First-principles data

MgTiNiCu (F-43m) by r2SCAN -> ε2 at 0.5 eV excluding the intraband (Drude) term 92, ε2 at 0.75 eV excluding the intraband (Drude) term 38, ε2 at 1 eV excluding the intraband (Drude) term 20, ε2 at 1.25 eV excluding the intraband (Drude) term 13, ε2 at 1.5 eV excluding the intraband (Drude) term 19, ε2 at 2 eV excluding the intraband (Drude) term 20